r2SCAN meta-GGA predicts that a Mo atom (bonded to 1 O at 2.47 Å, 1 Cl at 2.48 Å and 9 Mo at 2.53 to 3.23 Å; bonded to the added Cl; in the electrode's outer plane) at interstitial Cl (2.2 Å into the amorphous Al2O3 from the electrode's outer plane) in a stack of amorphous Al₂O₃ capacitor with Mo(110) electrodes and 6.2 excess O atoms per nm² (remark: one small model of the interface; the stack has a lower, rebuilt form; includes a wider rearrangement of the stack) has a q_Bader(Mo) in the ground state of 0.28 e.